atomic H adsorbed on Si-terminated CoSi2(111) precovered with 0.7 iPr-dad per nm², 1.49 nm² cell, iPr-dad: 1,4-diisopropyl-1,4-diazabutadiene
functional: optB88-vdW//rev-vdW-DF2
remark: the same calculation in rev-vdW-DF2 missed its lab check on clean surfaces; the clean surface's cell may differ in width
adsorption energy difference from the bare surface (positive if weaker): 0.03 eV

SiH3Cl adsorbed on Si-terminated PtSi(011) (axes b < a < c) precovered with 17.7 Pt per nm², 1.58 nm² cell
functional: rev-vdW-DF2
remark: this method missed its lab check on clean surfaces; an adsorbed state may be short-lived; it may split as it lands; it binds differently on the clean surface
adsorption energy difference from the bare surface (positive if weaker): -0.24 eV

adsorbed Si₃H₈ on the Si-terminated (101̄2) surface of TaSi₂ at a preadsorbed Si coverage of 11.8 atoms nm⁻², 1.53 nm² surface supercell
functional: rev-vdW-DF2
remark: this method missed its lab check on clean surfaces; an adsorbed state may be short-lived; it may split as it lands; the clean surface was searched harder than the layer; it binds differently on the clean surface
adsorption energy difference from the bare surface (positive if weaker): 0.49 eV

NH₂NH on Cp-precovered Ru(101̄5) (1.8 Cp/nm²), 1.69 nm² surface supercell
functional: r2SCAN+rVV10//rev-vdW-DF2
remark: the same calculation in rev-vdW-DF2 missed its lab check on clean surfaces; the clean surface was searched harder than the layer; the clean surface's cell may differ in width
adsorption energy difference from the bare surface (positive if weaker): 0.28 eV